First-principles data

O-deficient, Mg-doped monoclinic HfO₂ (P21/c), 3.12% of cation sites holding Mg and 1.56% of O sites empty for charge neutrality, lattice-matched to the polar phase's (001) plane under 0% biaxial strain, own minimum-energy orientation, cation disorder from a single Hf₃₁MgO₆₃ SQS by r2SCAN+rVV10 (remark: not checked against measurements) => shortest cell edge in the pseudocubic setting 5.015 Å, length of the middle pseudocubic axis 5.223 Å, long-axis lattice parameter of the pseudocubic cell 5.249 Å
S⁺ fragment ion production via e⁻ + ReS₂ → ReS + S⁺ + 2e⁻ in the gas phase by ωB97M-V//ωB97X-D3(BJ) (remark: not checked against measurements; a ground state's spin is unsure) => thermochemical threshold at 0 K 15.38 eV
the gas-phase dissociative ionization e⁻ + RuI(CO)3 → Ru(CO)3 + I⁺ + 2 e⁻ by r2SCAN-D4//ωB97X-D3(BJ) (remark: not checked against measurements; includes a large, rough spin-orbit shift) => thermochemical threshold at 0 K 12.86 eV
initially bare Si(100), with buckled dimers (p(2×2)), after adsorbing 8.5 F per nm², removal of one surface atom as SiF4(g), 1.18 nm² cell by RPBE//r2SCAN+rVV10 (remark: not checked against measurements; a rebuilt layer, which a real surface needn't reach; an upper bound) => lowest removal energy found among the sites, with any ligands supplied by the surface 2.33 eV
cleavage of the Co(SiCl₃)–CO bond in gas-phase Co(SiCl₃)(CO) by r2SCAN-D4//ωB97X-D3(BJ) (remark: not checked against measurements) => 0 K bond dissociation energy 1.78 eV
EtOH adsorbed on bare Rh(111), coverage 1.01 per nm², intact by rev-vdW-DF2 => shortest adsorbate–surface O–Rh distance 2.25 Å
nitrogen-on-oxygen substitutional defect in amorphous indium-gallium-zinc oxide (In:Ga:Zn molar ratio of 5:1:3), on a fourfold O site with Zn (1.91, 1.98 Å) and In (2.16, 2.23 Å) neighbors in the pristine host, Fermi energy at the conduction band edge, with respect to ½N₂ and ½O₂ by DFT-r2SCAN (remark: a learned potential made the glass; not checked against measurements, and a related check on crystals missed; one site in one model) => E^f (q = +1) 5.27 eV, E^f (q = -1) 3.98 eV
Ni adatom on Ni-terminated δ-Ni2Si(100), bulk-terminated, minimum-surface-energy termination by RPBE (remark: not checked against measurements) => effective formation energy E_f,eff at T = 300 °C, referenced to the stoichiometric bulk 0.32 eV